[HSE06+D3] rhombohedral ScSbTe3 (space group R3m): volume per atom = 28.9 Å3/atom
[GGA-PBEsol] WPd7 (space group I4/mmm): magnetic moment per atom = 0.00 Bohr magnetons per atom
[r2SCAN+rVV10] triclinic NpSe2Br2 (space group P-1): formation energy from the elements = -1.32 eV per atom
[the Bethe-Salpeter equation (on r2SCAN's bands, from G0W0's gap)] scheelite-type SrMoO4 (space group I41/a), gap: G0W0: computed excitation energy of the lowest bright exciton (using the G0W0 quasiparticle gap) = 4.71 eV
[r2SCAN+U] tetragonal Mo2O5 (space group I-4): volume per atom = 13.5 Å3/atom
[r²SCAN] orthorhombic GdFeNi4 (space group Cmmm): magnetic moment per atom = 0.46 Bohr magnetons per atom; vs expt.: GdFeNi4 (P6/mmm): saturation moment per atom 0.542 μB
[HSEsol] cubic Cd12Zn3SnSe16 (space group I-43m): computed band-gap energy (incl. SOC) = 1.06 eV, ρ = 5.57 g/cm³
[derived from HSE06 and from a hydrogen-like model (on r2SCAN's band mass)] B3 BeTe, Be-site Li: energy separation between the dopant's acceptor level and the closer band edge = 0.13 eV
[r²SCAN] rhombohedral PrZnPO (remark: 4f levels left out): computed Eg = 1.49 eV
[r²SCAN] Mo3Ru (space group Pm-3n): magnetic moment per atom = 0.00 Bohr magnetons per atom
[r2SCAN+rVV10] triclinic Sr8P5F (space group P1): computed Eg = 1.17 eV
[r2SCAN+rVV10] trigonal Ge2Te3 (space group P-31m): ΔE for the lowest-energy site swap of two unlike atoms = 0.90 eV